First-principles data

RbPO3(001) surface (P2_1/c, monoclinic), 12.0 Å thick film
functional: r2SCAN
ionization potential: 6.45 eV

Y3Zn2Ga (P4/mmm, tetragonal), neutral Y antisite on the Zn site, 24-atom cell, μi = μi(pure element)
functional: HSE06
remark: doubtful: it includes the strain energy of another functional's geometry
formation energy: 2.44 eV

Ta3Mo (I4/mmm, tetragonal)
functional: EAM (force field)
cell volume per atom: 17.3 Å^3/atom

Al4CO4 (Cmc2_1, orthorhombic), Mo substituting for Al (site 1 of 3), on 1 of 24 sublattice sites
functional: HSE06
calculated largest energy gap near the Fermi level: 2.612 eV
calculated energy gap between occupied and unoccupied states: 1.610 eV
total spin magnetic moment of the cell: 1 Bohr magnetons
max. atomic spin moment ms: 0.520 Bohr magnetons